First-principles data

When LuFeO3 [P63cm] is calculated with r²SCAN+U, the density is 7.69 g/cm³. Experimentally, LuFeO3 (Pnma) has a density of 8.46 g/cm³ (single crystal, X-ray density, X-ray diffraction). When ZrSn<sub>2</sub> [No. 63] is calculated with r2SCAN meta-GGA, the density is 7.87 g/cm³, the cohesive energy is 4.49 eV/atom and the states at Fermi level is 0.279 per eV per atom. When CuC5 [R-3m] is calculated with r²SCAN+rVV10, the density is 3.36 g/cm³, the energy above competing phases is 149 meV/atom, the cohesive energy is 6.96 eV/atom and the states at Fermi level is 0.05 per eV per atom. When NaRa<sub>4</sub>B<sub>3</sub>N<sub>6</sub> [No. 229] is calculated with r2SCAN meta-GGA, the density is 6.49 g/cm³, the energy above competing phases is -27 meV/atom and the cohesive energy is 4.93 eV/atom. We ran r2SCAN meta-GGA on Cu<sub>3</sub>RuO<sub>4</sub> [No. 58] and found that its density is 6.35 g/cm³, its energy above competing phases is 38 meV/atom, its cohesive energy is 4.46 eV/atom and its states at Fermi level is 0.15 per eV per atom. When FePtSi [No. 62] is calculated with r2SCAN meta-GGA, the density is 11.24 g/cm³, the energy above competing phases is 83 meV/atom, the cohesive energy is 5.43 eV/atom and the states at Fermi level is 0.31 per eV per atom. When BaSnSb<sub>2</sub>S<sub>6</sub> [No. 15] is calculated with r2SCAN meta-GGA, the density is 4.07 g/cm³, the energy above competing phases is 38 meV/atom and the cohesive energy is 3.62 eV/atom. When Mg<sub>3</sub>RuO<sub>5</sub> [No. 12] (without spin polarization) is calculated with r2SCAN meta-GGA, the density is 4.49 g/cm³, the cohesive energy is 5.09 eV/atom and the states at Fermi level is 0.646 per eV per atom. We ran r²SCAN+rVV10 on Ag<sub>2</sub>Zn [No. 164] (without spin polarization) and found that its density is 9.75 g/cm³, its cohesive energy is 2.68 eV/atom and its states at Fermi level is 0.273 per eV per atom. When Ba2Sr2MnFeTaWO12 [P-4] is calculated with r2SCAN meta-GGA, the density is 7.07 g/cm³, the energy above competing phases is 23 meV/atom and the cohesive energy is 6.12 eV/atom. We ran r2SCAN meta-GGA on PtInSi<sub>2</sub> [No. 129] and found that its density is 8.70 g/cm³, its energy above competing phases is 203 meV/atom, its cohesive energy is 4.55 eV/atom and its states at Fermi level is 0.21 per eV per atom. We ran rev-vdW-DF2 on monoclinic N<sub>2</sub>O<sub>4</sub> and found that its density is 1.91 g/cm³ and its energy above competing phases is -92 meV/atom. In the lab, N2O4 (solid, Im-3) shows a density of 1.979 g/cm³ (78 K). We ran r²SCAN+rVV10 on TaC<sub>2</sub>O<sub>6</sub> [No. 1] and found that its density is 3.87 g/cm³, its energy above competing phases is 77 meV/atom and its cohesive energy is 6.49 eV/atom. We ran r²SCAN+rVV10 on ScZnPS [No. 156] and found that its density is 3.76 g/cm³, its energy above competing phases is 27 meV/atom and its cohesive energy is 4.45 eV/atom. We ran r²SCAN+U on LaMnAlO4 [P3] and found that its density is 6.12 g/cm³ and its energy above competing phases is 44 meV/atom. We ran GGA-PBEsol on V4Pd5Cu [P4/m] and found that its density is 9.81 g/cm³, its energy above competing phases is 59 meV/atom and its states at Fermi level is 1.01 per eV per atom. When LaCoThS<sub>5</sub> [No. 9] is calculated with r²SCAN+rVV10, the density is 5.69 g/cm³ and the cohesive energy is 5.58 eV/atom. When trigonal Mg4InPSe4 [P3m1, no. 156] is calculated with r²SCAN+rVV10, the density is 4.33 g/cm³, the energy above competing phases is 78 meV/atom and the cohesive energy is 3.60 eV/atom. When BaSc<sub>2</sub>Sn<sub>3</sub> [No. 164] is calculated with r2SCAN meta-GGA, the density is 5.37 g/cm³, the energy above competing phases is 140 meV/atom, the cohesive energy is 3.92 eV/atom and the states at Fermi level is 0.37 per eV per atom. We ran r²SCAN+U on CuTaF<sub>6</sub> [No. 148] and found that its density is 5.22 g/cm³ and its energy above competing phases is 24 meV/atom. When Al<sub>2</sub>Se<sub>3</sub> [No. 64] (without spin polarization) is calculated with r²SCAN+rVV10, the density is 3.65 g/cm³ and the cohesive energy is 4.07 eV/atom. Experimentally, Al2Se3 (phase not stated) has a cohesive energy of 3.93 eV per atom (heats of formation). Experimentally, Al2Se3 (α) has a density of 3.91 g/cm³. We ran r²SCAN+rVV10 on Rb2PdCr2Te4 [Fddd] and found that its density is 5.06 g/cm³, its energy above competing phases is 69 meV/atom and its cohesive energy is 3.28 eV/atom. We ran r²SCAN+rVV10 on CaAlC<sub>2</sub> [No. 12] and found that its density is 2.45 g/cm³, its energy above competing phases is 186 meV/atom and its cohesive energy is 5.48 eV/atom. When K<sub>2</sub>AuBi [No. 63] is calculated with r²SCAN+rVV10, the density is 5.84 g/cm³, the energy above competing phases is -24 meV/atom and the cohesive energy is 2.53 eV/atom.